- NpAl2(111) surface [Fd-3m], outermost layer Np, subsurface Al: DFT (r2SCAN) vacuum work function 3.07 eV
- YPSe3S [P-1], self-localized electron: r2SCAN+rVV10 (remark: no self-trapped carrier was found) polaron self-trapping energy 0.00 eV
- InGa7As8 [F-43m], As on In's site: r2SCAN with HSE06 band edges (remark: further charges may be stable) zero-phonon line for electron capture in charge state +2 0.62 eV, lattice relaxation energy for electron capture by the +2 charge state 0.18 eV, mean energy of the phonons coupled to electron capture by a center of charge +2 22 meV, lower bound to the Huang-Rhys S factor for electron capture at a centre in charge state +2 8.2, configuration-coordinate crossing-point barrier for electron capture by the +2 charge state 0.27 eV, PL peak position for radiative electron capture by the +2 charge state 0.44 eV
- YAG (Y3Al5O12), Y-site Cu: r2SCAN with HSE06 band edges E_ZPL (hole capture, initial charge -2) 4.08 eV, Franck–Condon relaxation energy on hole trapping by the -2 charge state 1.14 eV, average phonon energy for hole capture in charge state -2 59 meV, lower bound on the HR factor for hole capture at charge -2 19.4, classical hole capture barrier from the configuration coordinate diagram (initial charge -2) 1.90 eV, emission maximum assuming radiative hole capture by a center of charge -2 2.94 eV
- CaSn(BO3)2 [R-3], Sn-site Al: hybrid DFT (HSE06) (remark: further charges may be stable) acceptor level (-1/0) above E_v 0.97 eV, acceptor level (-1/0) below E_c 4.91 eV
- FeCrO2F2 [Pmm2]: hybrid DFT (HSE06) calculated energy band gap of an isolated layer 3.24 eV
- Cu2CdGeTe2.5Se1.5 [I-42m], randomly mixed alloy: r2SCAN+rVV10 mixing enthalpy 13.4 meV atom⁻¹, symmetric Margules parameter W 0.114 eV per shared site, crystal density 5.97 g/cc, relative volume deviation from Vegard's law 0.0 %
- La2NiAl4Ge2 [I4/mmm]: DFT (r2SCAN) m(La) 0.16 μB, m(Ni) 0.03 μB